Computed values

amorphous SiO2 with 4.1 OH per nm², reaction C3H9Si* + H2 → C3H10Si + H* at a full inhibitor layer of hexamethyldisilazane (bound by SiMe3(NHSiMe3) + H* → SiC3H9* + SiC3H11N; 2.8 per nm²), 1.45 nm² cell, gas at 10 Pa / transition-state theory on rev-vdW-DF2//r²SCAN+rVV10 (remark: r2SCAN+rVV10 missed its lab check on layers' densities and losses; one patch of a glass that a learned potential made; the loss may only thin the layer; the slab has a lower form) / log10 of the net rate per site in s⁻¹ at 150 °C, ignoring competing reactions -25.9 / log10 of the net rate per site in s⁻¹ at 250 °C, ignoring competing reactions -20.4 / log10 of the net rate per site in s⁻¹ at 350 °C, ignoring competing reactions -16.6 / log10 of the net rate per site in s⁻¹ at 450 °C, ignoring competing reactions -13.9